DFT results

Compound & Symmetry & Method & Remark & KS8–KSe8 mixing energy (I-4m2 endmembers as reference) [meV per atom] \\
\hline
KSe4S4 & I-4 & r2SCAN meta-GGA & doubtful: the cell and its end members may not have kept one structure & 22.54 \\